[HSE06 on r2SCAN geometries] a-InGaZnO4 at a low density of 5.24 g/cm³, O atom (bonded to 2 In and 2 Zn; 3.75 Å from the defect) at an O vacancy (charge 0; the missing O was bonded to 1 In, 1 Ga and 2 Zn; nearest metals Ga at 1.5 Å, In at 1.9 Å, Zn at 2.4 Å, Zn at 2.5 Å and Zn at 3.6 Å) (remark: such values missed their lab check; a learned potential made the glass): NQCC C_Q for ¹⁷O = -1.63 MHz